Simulation summary

bare Si(100), with buckled dimers (p(2×2)), surface Si atom (bonded to 3 Si, and to O of the adsorbate; 0.5 Å below the adsorbate-free surface's top heavy atom) beside intact adsorbed MeOH, coverage 0.85 per nm² | r2SCAN ΔSCF on r2SCAN+rVV10 geometries | E_B(Si 2p3/2) (adsorbate-free surface E_vac = 0, calibrated to one experimental line) 105.22 eV | Si 2p3/2 chemical shift referenced to the substrate's own Si 2p3/2 line 0.97 eV | Si 2p3/2 XPS shift due to initial-state effects, measured from the substrate's own peak 0.83 eV | final-state contribution to the Si 2p3/2 core-level shift relative to the substrate peak 0.14 eV
bare NiSi(010), in the setting Pnma, whose b is the shortest axis, surface Si atom (bonded to 4 Ni and Si, and to F of the adsorbate; 0.1 Å above the adsorbate-free surface's top heavy atom; one of 2 alike) beside reacted F2 (split into 2 × F (on Si)), coverage 0.89 per nm² | PBEsol ΔSCF on r2SCAN+rVV10 geometries (remark: its lab check passed, but had no case like this; the thin slab distorts; the surface is metastable, as it has a lower form; other products may be lower) | Si 2p3/2 core-level binding energy (CLBE, Fermi-level reference, aligned to one measured peak) 100.15 eV | Si 2p3/2 chemical shift referenced to the substrate's own Si 2p3/2 line 0.39 eV
dehydrated amorphous SiO₂ with strained, exposed Si sites and 1.4 free OH/nm², Si atom (bonded to 3 H and N) of intact adsorbed SiH3(NiPr2), θ = 0.69 nm⁻² | HSE06 ΔSCF on r2SCAN+rVV10 geometries (remark: its lab check passed, but had no case like this; one small patch, and a learned potential made the glass; the surface is metastable, as it has a lower form; at best metastable, as a reacted form is lower) | E_B(Si 2p3/2) (adsorbate-free surface E_vac = 0, calibrated to one experimental line) 107.40 eV | Si 2p3/2 chemical shift referenced to the substrate's own Si 2p3/2 line -1.45 eV
CoSi₂(111) without adsorbates, its outer trilayer consisting of one Co plane between two Si planes, surface Si atom (bonded to 4 Co and 2 Si, and to O of the adsorbate; 3.1 Å below the adsorbate-free surface's top heavy atom) beside reacted O3 (split into 2 × O (on Si) and O (on Co and Si)), θ = 0.91 nm⁻² | PBEsol ΔSCF on r2SCAN+rVV10 geometries (remark: its lab check passed, but had no case like this; other products may be lower) | Si 2p3/2 core-level binding energy (CLBE, Fermi-level reference, aligned to one measured peak) 100.18 eV | Si 2p3/2 chemical shift referenced to the substrate's own Si 2p3/2 line 0.60 eV
pristine β-Si₃N₄(0001), surface Si atom (bonded to 3 N, and to Cl of the adsorbate; 0.3 Å below the adsorbate-free surface's top heavy atom; Si-N 1.69 to 1.75 Å, Si-adsorbate Cl 2.17 Å) beside intact adsorbed AlCl3, θ = 0.67 nm⁻² | r2SCAN ΔSCF on r2SCAN+rVV10 geometries (remark: its lab check passed, but had no case like this; the surface is metastable, as it has a lower form; at best metastable, as a reacted form is lower) | E_B(Si 2p3/2) (adsorbate-free surface E_vac = 0, calibrated to one experimental line) 108.12 eV | Si 2p3/2 chemical shift referenced to the substrate's own Si 2p3/2 line 1.31 eV | Si 2p3/2 XPS shift due to initial-state effects, measured from the substrate's own peak 1.33 eV | final-state contribution to the Si 2p3/2 core-level shift relative to the substrate peak -0.02 eV
Ru(0001), with a quarter layer of O in hcp hollows (2×2), Si atom (bonded to H and 3 N) of intact adsorbed SiH(NMe2)3, coverage 0.99 per nm² | PBEsol ΔSCF on r2SCAN+rVV10 geometries (remark: its lab check passed, but had no case like this; at best metastable, as a reacted form is lower) | Si 2p3/2 core-level binding energy (CLBE, Fermi-level reference, aligned to one measured peak) 101.30 eV